Simulation summary

defect chalcopyrite ZnGa2Se4 by HSE06 -> E_form -0.78 eV/atom
C14 Laves phase ZrTc2, (10-11) surface by r²SCAN -> specific surface energy 2.69 J m⁻²
Ag2HgGeSeS3 (space group No. 31) by r²SCAN+rVV10 -> rigidity modulus 13 GPa, Young's modulus 36 GPa
Ru2Pt3 (space group No. 166) by r²SCAN -> atomic volume 14.6 Å^3/atom
Sc2Au (space group No. 62), (101) surface by PBEsol -> specific surface energy 1.53 J m⁻²
Rb2CdSiSe4 (space group No. 121) by evGW0 -> calculated electronic band gap 4.24 eV
Zn2GaO2N (space group No. 186) by r²SCAN+rVV10 -> calculated density 5.88 g/cm3, formation energy ΔEcp relative to the most competing phases 4 meV/atom, cohesive energy of the solid 4.14 eV/atom
Ta (space group P42/mnm), no spin by r²SCAN -> calculated density 15.93 g/cm3, cohesive energy of the solid 7.80 eV/atom, DOS at the Fermi level 0.732 per eV per atom [expt.: Ta (Im-3m): cohesive energy = 186.9 kcal/mol (heat of atomization); Ta (β, P42/mnm): density = 16.326 g/cm³]
MgCdSi2P4 (space group I-4), Al on Si's site by the study of a defect (r²SCAN, against HSE06's band edges, with one trapped carrier's self-interaction removed) -> defect formation enthalpy at mid-gap EF under the growth conditions most favourable to the defect 0.57 eV, formation energy of the defect on its preferred site (Fermi level at midgap, most favourable chemical potentials) 0.55 eV
CuHg8Zn7O16 (space group P-1) by r²SCANh (remark: the magnetic order is undecided) -> highest magnetic moment on any atom 0.73 μB, net magnetization 0.03 T, FM stabilisation energy against the most favourable competing order 0.0 meV per magnetic atom
Na8Tl7Ni8SbF48 (space group No. 143) by HSE06 -> E_form -2.32 eV/atom
In2S5 (space group No. 14) by r²SCAN -> net magnetization 0.00 Bohr magnetons per atom
Ta2MoOs (space group Fm-3m) by r²SCAN -> rigidity modulus 142 GPa, Young's modulus 364 GPa
Ho2HgO4 (space group C2/m) by HSE06 (remark: 4f levels left out) -> calculated lowest direct bandgap 3.76 eV, calculated band gap with SOC 3.66 eV
Cu5FeO8 (space group No. 216) by r²SCAN+U+rVV10 -> compression modulus 192 GPa
Ca4Fe2O7 (space group Cmce) by r²SCAN -> rigidity modulus 60 GPa, Young's modulus 154 GPa